Simulation summary

When cubic perovskite CsCaCl$_3$ (#221) (+3% biaxial strain in the (110) plane, other dimensions held) is calculated with PBE, the ΔE vs. the undeformed cell is 9.473 meV per atom and the ⟨σ$_∥$⟩ (tension positive) is 1.440 GPa.
When a freestanding sheet of W$_2$Se$_3$Te (+0.8% biaxial strain in its plane) is calculated with Stillinger-Weber (force field), the ΔE vs. the undeformed cell is 1.788 meV per atom and the mean in-plane stress (σ$_{xx}$ + σ$_{yy}$)/2 (negative in compression) is 1.087 N/m.
When HfTiO$_4$ (#13) (-0.5% uniaxial strain along [001]) is calculated with MACE-MPA-0 (machine-learned potential), the ΔE vs. the undeformed cell is 0.205 meV per atom and the axial stress under uniaxial loading (tensile positive) is -1.173 GPa.
We ran r2SCAN+rVV10 on zinc blende GaN (+2.4% uniaxial strain along [001]) and found that its ΔE vs. the undeformed cell is 3.252 meV per atom and its axial stress under uniaxial loading (tensile positive) is 4.372 GPa.
We ran PET-MAD-S 1.6 (machine-learned potential) on Hf3CN2 (P6322) (+0.8% biaxial strain in the (0001) plane) and found that its ΔE vs. the undeformed cell is 2.525 meV per atom and its ⟨σ$_∥$⟩ (tension positive) is 4.197 GPa.
We ran PET-OMat-S (machine-learned potential) on HgZn$_3$Se$_2$Te$_2$ (#25) (+1% biaxial strain in the (001) plane, other dimensions held) and found that its ΔE vs. the undeformed cell is 1.691 meV per atom and its ⟨σ$_∥$⟩ (tension positive) is 0.940 GPa.
When HfO$_2$ (#137) (+2% biaxial strain in the (110) plane, other dimensions held) is calculated with PBEsol (remark: doubtful), the ΔE vs. the undeformed cell is 11.75 meV per atom.
When Ti$_2$Ru$_4$IrAl$_3$ (#99) (-2.4% biaxial strain in the (001) plane, other dimensions held) is calculated with PBEsol (remark: doubtful), the ΔE vs. the undeformed cell is 29.36 meV per atom.
When MoSb$_2$ (#58) (+0.8% biaxial strain in the (001) plane) is calculated with PET-OMat-S (machine-learned potential), the ΔE vs. the undeformed cell is 1.545 meV per atom and the ⟨σ$_∥$⟩ (tension positive) is 1.241 GPa.
We ran MACE-MPA-0+D3(BJ) (machine-learned potential) on wurtzite CuI (+0.8% uniaxial strain along [0001]) and found that its ΔE vs. the undeformed cell is 0.284 meV per atom and its axial stress under uniaxial loading (tensile positive) is 0.430 GPa.
When Zr$_4$CoAu (#97) (+1.2% shear strain between [100] and [001]) is calculated with EAM (force field), the ΔE vs. the undeformed cell is 0.307 meV per atom and the shear stress is 0.403 GPa.
When GaAlB2N4 (Amm2) (+2% uniaxial strain along [100]) is calculated with SevenNet-l3i5+D3(BJ) (machine-learned potential), the ΔE vs. the undeformed cell is 4.520 meV per atom and the axial stress under uniaxial loading (tensile positive) is 8.591 GPa.
We ran PBE on In2GaSb3 (I-4m2) (+1% biaxial strain in the (001) plane) and found that its ΔE vs. the undeformed cell is 1.157 meV per atom and its ⟨σ$_∥$⟩ (tension positive) is 0.545 GPa.
We ran PBE on hexagonal-diamond Ge (#194) (+0.8% uniaxial strain along [11-20]) and found that its ΔE vs. the undeformed cell is 0.419 meV per atom and its axial stress under uniaxial loading (tensile positive) is 0.785 GPa.
When TiWAl4 (Amm2) (+2% uniaxial strain along [001]) is calculated with MACE-MPA-0 (machine-learned potential), the ΔE vs. the undeformed cell is 2.368 meV per atom and the axial stress under uniaxial loading (tensile positive) is 2.534 GPa.
We ran PET-MAD-S 1.6 (machine-learned potential) on C49 TiSi$_2$ (#63) (+3% shear strain between [100] and [010]) and found that its ΔE vs. the undeformed cell is 4.535 meV per atom and its shear stress is 3.388 GPa.